First-principles data

At the DFT-r2SCAN level, the H_i–Ta_Hf complex in HZO (HfZrO4) (Pc, monoclinic) (total magnetic moment 0 μB for q = 0 and 1 μB for q = -1, metastable configuration at q = -1) (remark: such energies were too low in their lab check) shows a vertical photoionization energy for electron emission from charge state -1 of 1.18 eV.
At the r²SCAN with HSE06 band edges level, the Cl_i defect in cubic AlGa3P4 (P-43m, cubic) (atomically ordered alloy) (remark: a lower state may be missing) shows a (+/−) charge transition level above the VBM of 1.43 eV and a (+/−) charge transition level below the CBM of 0.85 eV.
According to ωB97M-V/C-PCM//B3LYP-D4, H3PO4 attack with Si–N bond breaking at the SiF2-NH site of a SiF2NH(SiH2NH)3 ring cluster representing silicon nitride in aqueous medium (extra explicit H2O: 3, etchant: 1 M, path: second alternative to the lowest found, mechanism: associative) (remark: this method missed its lab check; ωB97M-V's Si-N barriers are far below those from measured etch rates) has an effective activation Gibbs energy at 25 °C (maximum rise above the lowest preceding minimum, reactants included) of 67.4 kJ mol⁻¹.
According to DFT-HSE06, the Mn_Al defect in rhombohedral perovskite lanthanum aluminate (total magnetic moment 4 μB for q = 0 and 5 μB for q = -1) has a (0/−) charge transition level above the VBM of 3.53 eV and a (0/−) charge transition level below the CBM of 1.93 eV.
According to LAK on r²SCAN geometries, an In atom (bonded to 6 O and 1 H; to 6 O without the defect; 2.37 Å from the defect) at interstitial H (charge -1; as H on metal; nearest metals Ga at 1.6 Å, In at 2.4 Å, In at 3.1 Å, In at 3.3 Å and Ga at 3.6 Å) in amorphous indium gallium oxide with an atomic In:Ga ratio of 3:1 (remark: such values missed their lab check, which had only other elements; a learned potential made the glass; usually not the lowest form at this charge; includes a lasting rearrangement of the glass) has a quadrupole coupling constant C_Q of ¹¹⁵In of -282 MHz.
At the HSE06 (relaxed in HSE06) + transition-state theory with r²SCAN prefactors level, amorphous indium silicon oxide (In:Si = 14:1 in atomic ratio) with interstitial hydrogen (averaged over samples) (remark: a learned potential made the glass; the activation energy is too high, to judge by measurements on In-Ga-Zn oxides) shows an effective activation energy of defect diffusion, charge state +1, 100 to 400 °C of 1.21 eV.
According to r²SCAN-D4//ωB97X-D3(BJ), the reactant complex of the gas-phase oxidative addition Rh(C2H4)Cp + PH3 → RhH(C2H4)(PH2)Cp (spin singlet) (remark: not checked against measurements) has an enthalpy at 298 K with respect to the infinitely separated reactants of -178.9 kJ mol⁻¹.
At the PBE0-D3(BJ)/SMD//B3LYP-D4 level, the cleavage of the W–O bond by aqueous OH⁻ in the WO2(OH)-OWO2OH cluster model of WO3 (with 3 extra water molecules treated explicitly, 1 mol L⁻¹ etchant, via hydrolysis) (remark: this method missed its lab check; the change with temperature is unreliable; the vibrations don't confirm a saddle; the metal has fewer neighbors than in many solids, so may react far more easily than its film; the metal may hold too few waters; ωB97M-V's barriers on metals are below measured ones; forms with a further bridge, which can be much lower, were left out) shows a base-10 logarithm of the per-bond Eyring rate in s⁻¹ at 80 °C and an etchant concentration of 1 mol L⁻¹ of 6.8.
At the HSE06 on r²SCAN+rVV10 geometries level, the antipolar Pbca phase of ZrO2 with Ga substituted on 12.5% of the cation sites and 3.12% of the O sites vacant for charge compensation (in-plane lattice fixed to the polar phase's (111) plane at 0% biaxial strain, most stable orientation of this phase, one Zr28Ga4O62 special quasirandom structure) (remark: not checked against measurements; the polar phase is strongly distorted) shows a film energy relative to the polar orthorhombic phase (Pca2_1) film of 44.1 meV per formula unit.
According to HSE06 on r²SCAN geometries, an O atom (bonded to 3 In and 1 Zn; 3.31 Å from the defect) at an O vacancy with one H 3.4 Å away (charge -1; as H on metal; the missing O was bonded to 3 In and 1 Zn; the metals nearest to the vacant site are Zn at 1.6 Å, In at 1.9 Å, In at 1.9 Å, In at 2.8 Å and In at 3.4 Å) in amorphous indium zinc oxide with an atomic In:Zn ratio of 1:1 (remark: such values missed their lab check; a learned potential made the glass; it may ionize in a larger cell; metals trap two of the electrons, and in HSE06 such forms are almost never as stable as charge +1; the sign means little, as η is near 1) has a ¹⁷O C_Q of -2.46 MHz.
According to HSE06 on r²SCAN geometries, an O atom (bonded to 3 Ga; 3.87 Å from the defect) at interstitial H (charge -1; as H on metal; nearest metals Ga at 1.6 Å, Ga at 2.0 Å, Ga at 2.7 Å, Ga at 2.9 Å and Ga at 2.9 Å) in amorphous Ga2O3 (remark: such values missed their lab check; a learned potential made the glass; usually not the lowest form at this charge) has a ¹⁷O C_Q of 4.45 MHz.
At the HSE06 on r²SCAN geometries level, a Ga atom (bonded to 4 O; 3.09 Å from the defect) at an O vacancy (charge 0; the missing O was bonded to 1 Ga and 2 Zn; nearest metals Zn at 1.4 Å, Ga at 1.7 Å, Zn at 1.9 Å, Ga at 3.1 Å and Ga at 3.4 Å) in amorphous gallium zinc oxide with an atomic Ga:Zn ratio of 1:1 (remark: such values missed their lab check; a learned potential made the glass) shows a C_Q(⁷¹Ga) of 11.4 MHz.
According to DFT-r2SCAN, Si in solid solution in cubic gold (Au) (Fm-3m, cubic) (remark: this method missed its lab check on differences between solutes; this route is in doubt) has a Q_vac (equilibrium, from the most stable site) of 0.23 eV.
At the r²SCAN+rVV10//rev-vdW-DF2 level, the reaction Ru(C6H6)(tmm)* → Ru(cyclo[CCHCHCHCHCH])(tmm)* + H* on Ru(0001) precovered with 3.1 tmm per nm² (1.59 nm² cell, tmm: trimethylenemethane) (remark: the same calculation in rev-vdW-DF2 missed its lab check on clean surfaces' barriers; the barrier may be too high, as the path starts above the reactants' lowest state; it binds differently on the clean surface) shows a ΔEa,app (covered − clean), with gas-phase reference states of 2.37 eV.
According to DFT-PBEsol, the band of the O-H stretch of hydrogen-bonded OH bonded to Si (the highest in wavenumber of 4 such; one mode per cell) at the reacting site before the step Si-O-H* + HfCl4 → Si-O-HfCl3* + HCl (earlier: SiCl4 binds at O-H and loses Cl as HCl, then H2O replaces the grafted group's Cl with OH, releasing HCl (three times)) on α-cristobalite SiO2(101) with 4.9 single silanols per nm² (1.6 nm² cell) (remark: not checked against measurements) has an IR intensity per cell from the dynamic dipole normal to the surface of 270 km/mol.
According to DFT-r2SCAN, the Al_i defect in zinc oxide (ZnO) (defect charge of +3) (remark: its structure depends on the supercell's size) has a minimum aluminum–oxygen separation r_min of 1.75 Å, an Al–O distance (2nd to 3rd nearest O atoms) of 1.79 Å, a d(Al–O) for the 4th nearest O atom of 1.81 Å and a minimum aluminum–zinc separation r_min of 2.61 Å.
At the RPBE on r²SCAN geometries level, the Ir_Ti defect in hexagonal pentatitanium trisilicide (Ti5Si3) (P63/mcm, hexagonal) (most favorable crystallographically distinct site, rich conditions limited only by the pure elements or spontaneous vacancies, no other intermetallics or compounds included) (remark: not checked against measurements) shows a solution energy of Ir under Ti-rich conditions, relative to bulk Ir of 0.01 eV and a solution energy of Ir under Si-rich conditions, relative to bulk Ir of -1.19 eV.
At the r²SCAN on r²SCAN+rVV10 geometries level, the adsorbed product of the step TiCl4 → TiCl3* + Cl* on pristine iridium (111) substrate (surface coverage 0.98 nm⁻²) (remark: the product may have lower forms) shows a WF after adsorption of 5.39 eV.
According to r²SCAN+rVV10, a C atom (bonded to 3 H and O; one of 3 alike) of intact adsorbed SiPh(OMe)3 on bare Cu(111) (coverage 0.67 per nm²) has a length of the C–H bond of 1.09 Å, a length of the C–O bond of 1.44 Å and a z coordinate relative to the highest non-hydrogen atom of the slab without adsorbate of 3.1 Å.
At the RPBE level, the N_S–C_S complex in 2H-tungsten disulfide (2H polytype, at the measured lattice, charge -1, C3v symmetry, local vibrational mode: the highest of 4, 2-fold degenerate) shows a harmonic frequency ω of 738 cm⁻¹.
According to HSE06-D3(BJ)//r²SCAN+rVV10, the etch step CH2F2(g) → CH2F (on 1 Ni and 1 O) + F (on 1 Ni) (CH2F2 breaking its C-F bond) on (100)-oriented NiO with a clean surface (cell area 1.38 nm²) (remark: not checked against measurements; no Hubbard U) has an adsorption energy of the reactant in the initial state, negative when bound of -0.31 eV and a reaction energy from the separated reactants to the product of -0.18 eV.
According to DFT-r2SCAN, Zr-doped α-Ga2O3 (R-3c) with 3.12% of the Ga sites substituted (1.3×10²¹ cm⁻³) (neutral dopants on a regular lattice, r2SCAN cell of the dopant-free crystal, SOC off) (remark: the same calculation in HSE06 missed its lab check) has a calculated change in the gap between the host-like VBM and CBM on doping of 0.127 eV.
At the rev-vdW-DF2 level, an ordered monolayer of the phosphonic acid C2H7O3P (R-PO(OH)2 → RPO3H* + ½ H2, R = ethyl) on pristine (111) facet of Al (packing density 4.84 molecules/nm², 1 per supercell) (remark: not checked against measurements) shows a bare-surface work function Φ0 of 4.29 eV.
At the ωB97M-V/C-PCM//B3LYP-D4 level, Si–N bond cleavage in the silicon nitride cluster model Si(NHSiH3)2(NH2)-NHSiH3 by HF with H3PO4 in aqueous solution (reactants plus 3 explicit H2O, preformed etchant complex conc. 1 M, associative mechanism) (remark: this method missed its lab check) shows a relative Gibbs energy of the post-reaction complex (25 °C, separated reactants as zero) of -77.2 kJ mol⁻¹.
According to RPBE//r²SCAN+rVV10, the etch step (*Si)SiH3 + *Si-H → *Si-*Si + SiH4(g), where the two that stay were already bonded before the step (SiH4 leaving, with a neighbour's H; once the site has reacted with 2 H2) on Si(100)-(2×1), with one H on each dimer atom (1.18 nm² cell) (remark: not checked against measurements; the atom is taken from another neighbour than the equation's) has a ΔEr to the separated products at the best site found of 0.73 eV.
At the DFT-r2SCAN level, tetragonal zirconium trialuminide (ZrAl3) (I4/mmm, tetragonal) (D0₂₃ type, tensile loading in the [001] direction under uniaxial stress) (remark: past the first instability in r2SCAN) shows a spacing of the Al-Al neighbours stretched most by the load at 15% strain in tension of 3.273 Å, a spacing of the Al-Al neighbours stretched most by the load at 17.5% strain in tension of 3.355 Å, a spacing of the Al-Al neighbours stretched most by the load at 20% strain in tension of 3.445 Å and a spacing of the Al-Al neighbours stretched most by the load at 22.5% strain in tension of 3.631 Å.
At the ωB97M-V//ωB97X-D3(BJ) level, the pre-reaction complex for the gas-phase abstraction reaction AlCl3 + GeH3 → AlCl2 + GeH3Cl (S = 1/2) (remark: not checked against measurements) shows an enthalpy at 298 K with respect to the infinitely separated reactants of -33.0 kJ mol⁻¹.
At the DD-PBE0 level, H_O (one H on an O site) in amorphous In-Al-Zn oxide with In:Al:Zn = 3:1:2 (site mean, EF set to the CBM, μ values = ½E(O2) and ½E(H2)) (remark: a learned potential made the glass; not checked against measurements) shows a formation energy in charge state +1 of 3.60 eV.
At the PBEsol on HSE06 geometries level, Si on Al's site next to Si on Al's site in α-Al2O3 (R-3c) (charge +1, spin 1/2, about C1 symmetry, nucleus: O with 1 Si at 1.73 Å and 3 Al at 1.89 to 2.07 Å, 1.73 Å from the atom with the most spin) (remark: this charge is never the stable one; the sign means little, as η is near 1) shows a ¹⁷O quadrupolar coupling constant CQ of -2.82 MHz.
At the r²SCAN on HSE06 geometries level, the Ag_Ga defect in gallium arsenide (GaAs) (charge -1, spin 1/2, about C1 symmetry, nucleus: Ga with 4 As at 2.43 to 2.47 Å, 2.43 Å from the atom with the most spin) (remark: sensitive to the k-mesh; the isotropic part lacks core polarization; in a test radical the isotropic part was over 25% off the all-electron value) shows a ⁶⁹Ga isotropic hyperfine coupling of -21.9 MHz and a b(⁶⁹Ga) (axial hf term, A∥ = a + 2b) of 2.04 MHz.
At the r²SCAN+rVV10 level, a (0001) slab in vacuum with 6 cation layers cleaved from bulk wurtzite GaN (space group P6_3mc) (2×2 slab model with a 35 Å² cross section, Cl⁻/H⁺ added to the positive/negative side, 2 per side) (remark: not checked against measurements) shows an expansion (+) or contraction (−) of the 1–2 cation layer spacing relative to bulk (numbering starts at the face the polarization points toward) of 0.2 %, an expansion (+) or contraction (−) of the 2–3 cation layer spacing relative to bulk (numbering starts at the face the polarization points toward) of -0.6 %, an expansion (+) or contraction (−) of the 3–4 cation layer spacing relative to bulk (numbering starts at the face the polarization points toward) of -0.7 %, an expansion (+) or contraction (−) of the 4–5 cation layer spacing relative to bulk (numbering starts at the face the polarization points toward) of -0.6 % and an expansion (+) or contraction (−) of the 5–6 cation layer spacing relative to bulk (numbering starts at the face the polarization points toward) of -0.5 %.
At the ωB97M-V/C-PCM//B3LYP-D4 level, the aqueous cleavage of the Si-O bond of SiH2(GeH3)-OH (a cluster model of SiGe) by H3PO4 (3 further explicit waters, etchant at 1 mol/L, direct path with no adduct) (remark: this method missed its lab check) shows an effective activation Gibbs energy at 25 °C (maximum rise above the lowest preceding minimum, reactants included) of 80.5 kJ mol⁻¹ and a base-10 logarithm of the per-bond Eyring rate in s⁻¹ at 25 °C and an etchant concentration of 1 mol L⁻¹ of -1.3.